First-principles data

formula & case & method & remark & Bader charge of the reacting Ru atom at the transition state [e] & Bader charge of the reacting C atom at the transition state [e] & Bader charge of the reacting H atom at the transition state [e] \\
\hline
bare Ru(0001) & reaction CoCp2 → C10H9Co* + H* (by C-H scission; CoCp2 = bis(cyclopentadienyl)cobalt) at a full inhibitor layer of butanethiol (bound by BuSH → C4H9S* + ½ H2; 5.7 per nm²), less one molecule per cell,, 1.57 nm² cell & r2SCAN+rVV10 & the inhibitors move aside, over an unknown barrier & 0.09 & -0.26 & -0.03 \\